{"formula": "sodium- and gallium-codoped wurtzite ZnO, with 8.33% and 8.33% of cation sites occupied, respectively", "case": "stress-free, one Zn₄₀Na₄Ga₄O₄₈ SQS, most favourable unconstrained ferroelectric reversal path identified in a cell of 48 f.u.", "xc": "LDA", "remark": "not checked against measurements", "polarization switching barrier [meV per formula unit]": 53.7}
{"formula": "4H-carborundum", "sg": "P6₃mc, No. 186", "case": "substitutional fluorine on the carbon site neighboring substitutional germanium on the silicon site, 4H polytype, charge +1, on the C site with 4 Si at 1.89 Å and the Si site with 4 C at 1.89 to 1.90 Å, atom: Ge with 3 C at 1.95 to 2.05 Å, part of the defect", "xc": "r²SCAN", "Ge Bader charge q (ground state) [e]": 1.03}
{"formula": "anatase-phase TiO₂/SiO₂ superlattice with (100) interfaces", "case": "2/2 SL, fully relaxed, P2/m, a, b, c as in undistorted anatase", "xc": "LDA", "remark": "the same calculation in PBEsol on the r2SCAN+rVV10 structure missed its lab check", "high-frequency dielectric constant along a": 4.30, "bb component of the electronic dielectric tensor": 5.04, "optical-frequency dielectric constant for E ∥ c": 4.57}
{"formula": "nickel (Ni)", "sg": "Fm-3m, No. 225", "case": "[100] tensile deformation with full transverse and shear relaxation", "xc": "PBEsol", "remark": "past the first instability in PBEsol", "spacing of the Ni-Ni neighbours stretched most by the load at 15% strain in tension [Å]": 2.597, "spacing of the Ni-Ni neighbours stretched most by the load at 17.5% strain in tension [Å]": 2.625, "spacing of the Ni-Ni neighbours stretched most by the load at 20% strain in tension [Å]": 2.654, "spacing of the Ni-Ni neighbours stretched most by the load at 22.5% strain in tension [Å]": 2.685, "spacing of the Ni-Ni neighbours stretched most by the load at 25% strain in tension [Å]": 2.716, "spacing of the Ni-Ni neighbours stretched most by the load at 27.5% strain in tension [Å]": 2.748}
{"formula": "cubic scandium sesquioxide", "sg": "Ia-3, No. 206", "case": "substitutional rhenium on the scandium site, 8a site, 6-fold coordinated by O, average neighbour distance 2.12 Å, with elemental reservoirs", "xc": "HSE06", "remark": "a hybrid suits this metal reservoir poorly; not checked against measurements", "formation energy ΔEf with the Fermi level at the center of the bandgap [eV]": 6.23, "energetically most favorable charge state, Fermi level halfway between VBM and CBM [e]": 1, "charge-state +4 formation energy (EF at the VB maximum) [eV]": -1.77, "charge-state +3 formation energy (EF at the VB maximum) [eV]": -0.63, "charge-state +2 formation energy (EF at the VB maximum) [eV]": 1.09, "charge-state +1 formation energy (EF at the VB maximum) [eV]": 3.38}
{"formula": "iodine transfer from adsorbed SiHI₂ to the Si-terminated HfSi(210) surface (b < c < a setting) to form adsorbed SiHI", "xc": "rev-vdW-DF2", "remark": "this method missed its lab check; an adsorbate has partly split", "reaction barrier measured from the adsorbed reactant [eV]": 0.11}
{"formula": "In-Zn-O in the amorphous phase (In:Zn at. ratio 5:1)", "case": "In atom (bonded to 5 O and 1 H; to 5 O without the defect; 2.04 Å from the defect) at interstitial H (charge -1; as H on metal; nearest metals In at 1.9 Å, In at 2.0 Å, In at 2.8 Å, Zn at 3.0 Å and In at 3.2 Å)", "xc": "r²SCAN", "remark": "not checked against measurements; a learned potential made the glass; usually not the lowest form at this charge; includes a lasting rearrangement of the glass; without the cell's charged background, about 0.2 eV higher per unit of positive charge; with the core hole its sign may differ", "initial-state In 1s core-level binding energy shift relative to the In average in the defect-free film [eV]": -0.23, "defect-induced initial-state shift in the In 1s binding energy of the same atom [eV]": -0.21}
{"formula": "non-crystalline In–Ga–Zn oxide with [In]:[Ga]:[Zn] = 2:3:1", "case": "O atom (bonded to 1 In and 2 Ga; 2.47 Å from the defect) at an O vacancy holding one H (charge -1; as H on metal; the missing O was bonded to 2 In and 1 Ga; nearest metals In at 1.6 Å, Ga at 2.4 Å, In at 2.4 Å, Ga at 2.8 Å and Zn at 3.1 Å)", "xc": "r²SCAN", "remark": "not checked against measurements; a learned potential made the glass; metals trap two of the electrons, and in HSE06 such forms are almost never as stable as charge +1; without the cell's charged background, about 0.2 eV higher per unit of positive charge; with the core hole its sign may differ", "initial-state O 1s core-level binding energy shift relative to the O average in the defect-free film [eV]": 0.07, "defect-induced initial-state shift in the O 1s binding energy of the same atom [eV]": 0.36}
{"formula": "reaction Mo(cyclo[CCHCHCHCH])(Cp)* → Mo(Cp)* + cyclo[CCHCHCHCH]* on Mo/Si-terminated tetragonal MoSi2(110)", "xc": "harmonic transition-state theory on r2SCAN+rVV10//rev-vdW-DF2", "remark": "the same calculation in rev-vdW-DF2 missed its lab check on barriers; an adsorbate's ring lies on the surface, and has nearly left its metal; the saddle has no imaginary mode on a rigid slab", "log10 of the forward rate coefficient in s⁻¹ at 200 °C": 5.3, "log10 of the forward rate coefficient in s⁻¹ at 300 °C": 6.6, "log10 of the forward rate coefficient in s⁻¹ at 400 °C": 7.6}
{"formula": "elemental silicon (Si)", "case": "substitutional gallium neighboring an interstitial chromium atom, charge 0, spin 5/2, about C3v symmetry, nucleus: Si with 4 Si at 2.36 Å, 4.53 Å from the atom with the most spin, mean of 3 alike", "xc": "DD-PBE0 on HSE06 geometries", "remark": "the isotropic part lacks core polarization", "isotropic hyperfine constant a(²⁹Si) [MHz]": -3.53, "b(²⁹Si) (A∥ = a + 2b) [MHz]": -0.18}
{"formula": "OH⁻-mediated Si–N bond breaking in the Si(OH)₃-NH₂ cluster model of silicon nitride in water", "case": "2 additional explicit water molecules, 1 M etchant, associative mechanism", "xc": "B3LYP-D4/C-PCM", "remark": "this method missed its lab check; ωB97M-V's Si-N barriers are far below those from measured etch rates", "ΔG(lower → upper point) at T = 25 °C using the barrier-determining pair from ωB97M-V [kJ/mol]": 58.6}
{"formula": "Cp adsorbed on Ir(211) precovered with 5.5 O per nm²", "case": "1.09 nm² cell", "xc": "r2SCAN+rVV10//rev-vdW-DF2", "remark": "the same calculation in rev-vdW-DF2 missed its lab check on clean surfaces", "formation energy with CH₄(g) and H₂(g) as reference states [eV]": 4.73, "adsorption energy relative to that on the clean surface (positive = destabilized) [eV]": 1.19}
{"formula": "fluorinated m-HfO₂(001) with 7.6 bridging F/nm²", "case": "C atom (bonded to 3 F and C; C-F 1.31 to 1.42 Å, C-C 1.55 Å) of intact adsorbed hexafluoroacetylacetone (enol), coverage 0.95 × 10¹⁴ cm⁻²", "xc": "r2SCAN+rVV10", "remark": "one of several forms of this termination; the surface is metastable, as it has a lower form; at best metastable, as a reacted form is lower", "height above the topmost non-hydrogen atom of the adsorbate-free surface [Å]": 1.9}
{"formula": "non-crystalline In–Ga–Zn oxide with [In]:[Ga]:[Zn] = 10:1:1", "case": "O atom (bonded to 4 In; 3.58 Å from the defect) at an O vacancy with one H 3.3 Å away (charge -1; as H on metal; the missing O was bonded to 2 Ga and 1 Zn; the metals nearest to the vacant site are Ga at 1.6 Å, In at 2.0 Å, Ga at 2.2 Å, Zn at 3.3 Å and In at 3.7 Å)", "xc": "HSE06 on r2SCAN geometries", "remark": "such values missed their lab check; a learned potential made the glass; it may ionize in a larger cell; metals trap two of the electrons, and in HSE06 such forms are almost never as stable as charge +1; includes a lasting rearrangement of the glass", "C_Q (e²qQ/h) of ¹⁷O [MHz]": -2.03}
{"formula": "bulk fcc Cu without defects", "case": "minimal cell that admits no slip, under tension along the (320) plane normal at 0 K, no transverse strain or shear, positive stress means tension", "xc": "RPBE", "tensile stress at 36% strain [GPa]": 16.7, "tensile stress at 36.75% strain [GPa]": 16.7, "tensile stress at 37.5% strain [GPa]": 16.7, "tensile stress at 39% strain [GPa]": 16.7, "tensile stress at 42% strain [GPa]": 16.6, "tensile stress at 45% strain [GPa]": 16.5}
{"formula": "S substituting for Si at the coincidence interface of B20 CoSi(001) with bcc Ta(110)", "case": "area per solute 1.15 nm², surface cell ratio 6:15, relative rotation 1°, residual Ta strain 2.7% / -3.2%", "xc": "PBEsol", "remark": "the same calculation in r2SCAN missed its lab check; an idealized interface, with no sites tried inside the Ta; the interface was relaxed in a higher electronic state; the conductor would break within itself first", "Rice-Wang change in work of separation per solute atom, solute on the Ta fracture surface (negative if embrittling) [eV]": -1.29}
{"formula": "HBr/m-WO₃(001) at a coverage of 0.9 HBr per nm², starting from the clean surface", "case": "simulation cell with a 1.08 nm² cross-section parallel to the surface", "xc": "r2SCAN+rVV10", "valence band maximum of the slab's upper half relative to vacuum [eV]": -7.58, "conduction band edge of the slab's upper half on the absolute (vacuum) scale [eV]": -6.78}
{"formula": "reaction HCl* → Cl* + H* on Ni-terminated δ-Ni2Si(100) (axes b < a < c) precovered with 5.7 Cl per nm²", "case": "1.05 nm² of surface per periodic cell", "xc": "harmonic transition-state theory on optB88-vdW//rev-vdW-DF2", "remark": "the same calculation in rev-vdW-DF2 missed its lab check on clean surfaces' barriers; an adsorbed state may be short-lived", "log10 of the forward rate coefficient in s⁻¹ at 200 °C": 9.9, "log10 of the forward rate coefficient in s⁻¹ at 300 °C": 10.6, "log10 of the forward rate coefficient in s⁻¹ at 400 °C": 11.0}
{"formula": "gaseous SeMeCl", "case": "name: chloro(methyl)selenium", "xc": "binary-encounter-Bethe (BEB) theory on G0W0 levels//ωB97X-D3(BJ)", "remark": "not checked against measurements", "electron-impact total ionization cross section (TICS) at 70 eV [Å²]": 11.1, "electron-impact total ionization cross section (TICS) at 100 eV [Å²]": 10.5, "electron-impact total ionization cross section (TICS) at 200 eV [Å²]": 7.93, "electron-impact total ionization cross section (TICS) at 500 eV [Å²]": 4.47, "electron-impact total ionization cross section (TICS) at 1000 eV [Å²]": 2.66}
{"formula": "non-crystalline In–Ga–Zn oxide with [In]:[Ga]:[Zn] = 3:2:1", "case": "Ga atom (bonded to 4 O; 3.42 Å from the defect) at an O vacancy (charge +2; the missing O was bonded to 1 Ga and 3 Zn; nearest metals Zn at 2.4 Å, Zn at 2.5 Å, Zn at 2.6 Å, Ga at 2.7 Å and In at 3.1 Å)", "xc": "HSE06 on r2SCAN geometries", "remark": "such values missed their lab check; a learned potential made the glass", "⁷¹Ga QCC (C_Q) [MHz]": 21.7}
{"formula": "diffusion of O along the (10-11)[1-210] symmetric tilt GB in hcp Ti", "xc": "RPBE", "remark": "the same calculation in r2SCAN missed its lab check", "[1-210] diffusion activation energy, migration plus any defect formation [eV]": 1.73, "[10-1-2] diffusion activation energy, migration plus any defect formation [eV]": 1.81, "change in diffusion activation energy from bulk to boundary (direction of lowest activation energy) [eV]": -0.20, "activation enthalpy of s·δ·Dgb relative to volume diffusion, lowest-energy direction [eV]": -0.24}
{"formula": "Langmuir–Hinshelwood step acac(ad) + O(ad) → CH₃C(O)CHC(CH₂)O(ad) + OH(ad) on Rh(100)", "case": "acac: acetylacetonate", "xc": "harmonic transition-state theory on optB88-vdW//rev-vdW-DF2", "remark": "the same calculation in rev-vdW-DF2 missed its lab check on barriers", "log10 of the site-normalized forward rate constant in s⁻¹ at unit coverages, 200 °C": 4.2, "log10 of the site-normalized forward rate constant in s⁻¹ at unit coverages, 300 °C": 5.6, "log10 of the site-normalized forward rate constant in s⁻¹ at unit coverages, 400 °C": 6.6, "log10 kb (s⁻¹ per site, unit coverages) at 300 °C": 3.4}
{"formula": "the aqueous cleavage of the Si-N bond of Si(NHSiH3)(NH2)2-NH2 (a cluster model of silicon nitride) by HO2⁻ (keeping its O-O bond)", "case": "3 further explicit waters, etchant at 1 mol/L, associative path", "xc": "ωB97M-V/SMD//B3LYP-D4", "remark": "this method missed its lab check; the change with temperature is unreliable; ωB97M-V's Si-N barriers are far below those from measured etch rates", "ΔG‡(80 °C, largest rise from reactants or any earlier minimum) [kJ/mol]": 49.3, "log10 of the pseudo-first-order Eyring rate constant per bond in s⁻¹ at 80 °C and 1 mol/L etchant": 5.6}
{"formula": "Ga-Zn-O in the amorphous phase (Ga:Zn at. ratio 1:1)", "case": "Zn atom (bonded to 4 O; 2.44 Å from the defect) at interstitial H (charge +1; as a hydroxyl; nearest metals Ga at 2.3 Å, Zn at 2.4 Å, Zn at 2.5 Å, Ga at 2.7 Å and Ga at 2.8 Å)", "xc": "r²SCAN", "remark": "not checked against measurements; a learned potential made the glass; without the cell's charged background, about 0.2 eV higher per unit of positive charge; with the core hole its sign may differ", "initial-state Zn 1s core-level binding energy shift relative to the Zn average in the defect-free film [eV]": 0.71, "defect-induced initial-state shift in the Zn 1s binding energy of the same atom [eV]": 0.39}
{"formula": "the aqueous reaction S(O)2(OH)(OOH) + SiH(GeH3)3 → H2SO4 + Si(OH)(GeH3)3", "case": "undissociated molecules at 1 mol/L in pure water, no explicit solvent", "xc": "r2SCAN-D4/SMD//B3LYP-D4", "remark": "checked against only a few measurements", "ΔG of reaction (25 °C) [kJ/mol]": -407.7}
{"formula": "exchange reaction SiBr₄(g) + SiCl₄(g) → SiBr₃Cl(g) + SiBrCl₃(g)", "xc": "transition-state theory with Eckart tunneling on r2SCAN-D4//ωB97X-D3(BJ)", "remark": "not checked against measurements", "decadic logarithm of the reaction rate constant in cm³ per molecule per second at 100 °C in the high-pressure limit": -44.4, "decadic logarithm of the reaction rate constant in cm³ per molecule per second at 200 °C in the high-pressure limit": -38.1, "decadic logarithm of the reaction rate constant in cm³ per molecule per second at 300 °C in the high-pressure limit": -34.0, "decadic logarithm of the reaction rate constant in cm³ per molecule per second at 400 °C in the high-pressure limit": -31.0}
{"formula": "amorphous In-Ga-Zn oxide (In:Ga:Zn = 1:1:2)", "case": "O atom (bonded to 1 In and 2 Ga; 3.35 Å from the defect) at an O vacancy holding one H (charge -1; as H on metal; the missing O was bonded to 1 Ga and 2 Zn; nearest metals Zn at 1.6 Å, Ga at 1.7 Å, Zn at 2.1 Å, Zn at 3.2 Å and Ga at 3.3 Å)", "xc": "HSE06 on r2SCAN geometries", "remark": "such values missed their lab check; a learned potential made the glass; it may ionize in a larger cell; metals trap two of the electrons, and in HSE06 such forms are almost never as stable as charge +1", "C_Q (e²qQ/h) of ¹⁷O [MHz]": 5.95}
{"formula": "amorphous hydrogenated carbon (a-C:H) containing 36 at.% hydrogen (C₉₆H₅₄ model)", "case": "reaction C=C + NH3 → C(NH2)-CH of one molecule with one C=C bond, at the bond with the most stable TS found", "xc": "r2SCAN+rVV10", "remark": "barely checked against measurements; the glass is a bond-switching model; probably about 0.2 eV too low, to judge by coupled cluster on molecules", "energy barrier relative to the most stable pre-reaction complex at the bond [eV]": 2.09}
{"formula": "CdTe (F-43m) with Cl on 1.56% of the Te sites (2.3×10²⁰ cm⁻³)", "case": "periodic array of neutral dopants, at the undoped r2SCAN+rVV10 lattice", "xc": "r²SCAN", "remark": "the same calculation in HSE06 missed its lab check", "relative change in optical effective mass due to spin-orbit coupling for the undoped host with rigid bands at the same electron density [%]": 1}
{"formula": "wurtzite AlN", "sg": "P63mc", "case": "Ga on Al's site next to Sc on Al's site, charge 0, atom: N with 2 Al at 1.87 Å, 1 Ga at 1.93 Å and 1 Sc at 2.07 Å, 1.9 Å from the defect", "xc": "HSE06 ΔSCF on r2SCAN geometries", "remark": "such values missed their lab check", "N 1s core-level shift (CLS) referenced to the ideal bulk crystal [eV]": -0.20}
{"formula": "hexagonal GaN (P63mc) with F substituting for 2.78% of the N atoms (1.2×10²¹ cm⁻³)", "case": "periodic array of neutral dopants, at the undoped r2SCAN lattice, lowest competing form, site symmetry m", "xc": "r²SCAN", "remark": "not checked against measurements", "energy relative to the preferred form with site symmetry m [eV]": 0.04, "average F nearest-neighbor distance [Å]": 2.228, "shortest nearest-neighbour bond length at the fluorine atom [Å]": 1.883, "max. F NN distance [Å]": 2.595, "magnitude of the F off-centring from the lattice site [Å]": 1.02}
{"formula": "(101) surface of α-cristobalite SiO₂ with 4.9 Q³ silanols/nm²", "case": "band of the O-H stretch of weakly hydrogen-bonded OH bonded to Si (the higher in wavenumber of 2 such; 2 modes per cell) at the reacting site before the step O-H* + Hf(MeCp)2Me(OMe) → O-Hf(MeCp)2Me* + MeOH, cell covering 1.6 square nanometres", "xc": "rev-vdW-DF2", "remark": "not checked against measurements", "IR intensity per cell with the field normal to the surface [km/mol]": 7.2}